DFT results

aniline adsorbed on bare TiN(100), molecular adsorption, coverage 0.86 nm⁻²
functional: rev-vdW-DF2
shortest adsorbate–surface N–Ti distance: 2.38 angstrom

SiH3N(CH3)2 adsorbed on the TiSi2 (131) facet terminated by silicon and titanium (C54 structure, a axis shortest, c axis longest)
functional: rev-vdW-DF2
remark: some starts fell apart, so it may be short-lived
shortest N-Ti distance (adsorbate N, surface Ti): 2.14 angstrom
shortest Si-Ti distance (adsorbate Si, surface Ti): 2.65 angstrom
shortest H-Ti distance (adsorbate H, surface Ti): 1.82 angstrom
C-N bond length of the adsorbed species: 1.48 angstrom
N-Si bond length of the adsorbed species: 1.91 angstrom
d_max(Si-H) within the adsorbate: 1.75 angstrom

NH3 on clean anatase TiO2(001), molecular adsorption, coverage 0.78 nm⁻²
functional: r2SCAN+rVV10
remark: the real surface's reconstruction is left out; a bond of the surface opens
shortest adsorbate–surface N–Ti distance: 2.12 angstrom
shortest N-H···O hydrogen bond length, from adsorbate H to acceptor O: 1.55 angstrom
largest change in nitrogen-hydrogen bond length on adsorption: 0.050 angstrom

SiHN(CH3)2 adsorbed on the Si-terminated TiSi(210) surface (b < c < a)
functional: rev-vdW-DF2
shortest N-Ti distance (adsorbate N, surface Ti): 2.22 angstrom
shortest silicon-silicon bond from adsorbate to surface: 2.43 angstrom
shortest Si-Ti distance (adsorbate Si, surface Ti): 2.53 angstrom
C-N bond length of the adsorbed species: 1.48 angstrom
N-Si bond length of the adsorbed species: 1.86 angstrom
Si-H bond length of the adsorbed species: 1.51 angstrom

N2O on unpassivated, bare Ti(0001), molecular adsorption, coverage 0.84 nm⁻²
functional: vdW-DF2
remark: at best metastable, as a reacted form is lower in r2SCAN+rVV10
shortest adsorbate–surface N–Ti distance: 1.99 angstrom